Computed values

tetragonal SrMnSb2 (No. 119) (at 8 GPa) was studied in DFT (PBEsol), where its volume equals 22.9 Å³/atom.